Simulation summary

We ran RPBE on a (100)-oriented BaFe$_{2}$S$_{4}$ surface in I4/m (7.3 Å film) (remark: doubtful) and found that its density of states within about 0.2 eV of the Fermi energy is 0.954 states/eV per atom.
We ran PBE0 on a neutral vacancy on the Si sublattice (VSi) in HfNiSi in I$\bar{4}$m2 (under -0.75% of biaxial strain in the (001) plane (on the ordered crystal's own axes), 24-atom cell) and found that its calculated max. energy gap near E$_{F}$ is 0.701 eV and its calculated E$_{LUMO}$ − E$_{HOMO}$ is 0.701 eV.
When As incorporated on the Ge sublattice (AsGe) (next to 1 Ge and 3 Si) in ordered Ge$_{0.4}$Si$_{0.6}$ in C2/m (1 in 12) is calculated with mBJ, the calculated max. energy gap near E$_{F}$ is 1.059 eV and the calculated E$_{LUMO}$ − E$_{HOMO}$ is 0.000 eV.
When MgCd$_{2}$Te$_{3}$ in I$\bar{4}$m2 is calculated with PET-MAD-S 1.6+D3(BJ) (machine-learned potential), the cell volume per atom is 34.0 A^3/atom.
When a (110)-oriented B2 MgRh surface (8.7 Å film) is calculated with DFT-PBEsol, the mean nearest-neighbor separation is 2.643 Å, the geometric slab thickness excluding atomic radii is 6.835 Å and the minimum distance between any two atoms is 2.606 Å.
When PtNiSi$_{2}$ in Pmc2$_{1}$ is calculated with DFT-PBE, the cell volume per atom is 13.8 A^3/atom.
When ordered GaSb$_{0.25}$As$_{0.75}$ in P$\bar{4}$3m is calculated with PET-OMat-S (machine-learned potential), the transverse elastic wave velocity in the polycrystal is 2.617 km s⁻¹ and the Debye temperature Θ$_{D}$ from the average sound velocity is 293.9 K.
We ran PBE+D3(BJ) on a two-dimensional crystal of In$_{3}$Se$_{2}$S in Cm (2 layers) and found that its effective mass of electrons is 0.17 m_e.
When a (101)-oriented γ-TiAl surface (9.2 Å film) is calculated with DFT (LDA), the density of states within about 0.2 eV of the Fermi energy is 1.253 states/eV per atom.
When a neutral vacancy on the Hf sublattice (VHf) in monoclinic HfO$_{2}$ in P2$_{1}$/c (24-atom cell) is calculated with DFT-PBEsol, the total spin moment m$_{s}$ of the cell is 4 Bohr magnetons and the largest on-site spin moment is 0.754 Bohr magnetons.
We ran AM05 on the (100) surface of HfPtSi2 in Pmn21 (8.2 Å film) and found that its work function φ is 4.13 eV.
We ran DFT-PBEsol on TiNbCN in R3m and found that its density of states within about 0.4 eV of the Fermi energy is 0.337 states/eV per atom.
When a neutral vacancy on the W sublattice (VW) (next to 6 Te) in WSeTe in P$\bar{6}$m2 (24-atom cell, from the pure elements) is calculated with DFT (LDA) (remark: doubtful: it includes the strain energy of another functional's geometry), the formation enthalpy is 2.27 eV.
We ran PBE+D3 on Al$_{4}$GeO$_{8}$ in C2/m (remark: doubtful: it includes the strain energy of another functional's geometry) and found that its ΔE$_{f}$ is -2.68 eV per atom.
When ordered Ge$_{0.875}$Si$_{0.125}$ in P3m1 is calculated with optB88-vdW, the calculated E$_{LUMO}$ − E$_{HOMO}$ is 0.000 eV.
When Al incorporated on the Mg sublattice (AlMg) (site 1 of 3) in CaMg$_{7}$Si$_{4}$ in P$\bar{4}$3m (1 in 14) is calculated with revPBE+D3(BJ) (remark: doubtful: it includes the strain energy of another functional's geometry), the substitution energy E$_{sub}$ is 0.69 eV.
When a (0001)-oriented NbCo$_{3}$ surface in P6$_{3}$/mmc (8.3 Å film) is calculated with DFT-r2SCAN, the density of states within about 0.2 eV of the Fermi energy is 1.565 states/eV per atom.
When Pd incorporated on the Ru sublattice (PdRu) in RuNiSi$_{2}$ in P4/mmm (1 in 8) is calculated with DFT-PBEsol, the length of lattice vector a is 2.909 Å, the length of lattice vector c is 5.562 Å, the average bond length at the dopant site (14 nearest neighbors) is 2.700 Å and the relative variation of the volume per atom is 0.827 %.
We ran DFT-PBE on a (11$\bar{2}$0)-oriented Sn$_{2}$CGe surface in R3m (6.0 Å film) and found that its VBM depth below vacuum is 4.35 eV.
We ran DFT-PBEsol on a (11$\bar{2}$0)-oriented WC-type NbN surface (11.7 Å film) and found that its density of states within about 0.2 eV of the Fermi energy is 0.406 states/eV per atom.
When a neutral vacancy on the N sublattice (VN) (next to 3 Hf and 3 Nb) in Hf$_{2}$NbMoN$_{4}$ in P$\bar{6}$m2 (32-atom cell, from the pure elements) is calculated with PET-MAD-S 1.6 (machine-learned potential), the formation enthalpy is 2.88 eV.
When a (10$\bar{1}$0)-oriented wurtzite BP surface in P6$_{3}$mc (5.5 Å film) is calculated with DFT-PBEsol, the mean nearest-neighbor separation is 1.876 Å, the geometric slab thickness excluding atomic radii is 3.739 Å and the minimum distance between any two atoms is 1.837 Å.
We ran DFT-PBEsol on a neutral vacancy on the O sublattice (VO) (next to 1 Mo) in ordered W$_{0.5}$Mo$_{0.5}$O$_{3}$ in P4mm (32-atom cell) (remark: doubtful) and found that its total spin moment m$_{s}$ of the cell is 0.446 Bohr magnetons and its largest on-site spin moment is 0.144 Bohr magnetons.
We ran optB88-vdW on FeBiSbTe$_{4}$ in R3m (remark: doubtful: it includes the strain energy of another functional's geometry) and found that its ΔE$_{f}$ is 0.02 eV per atom.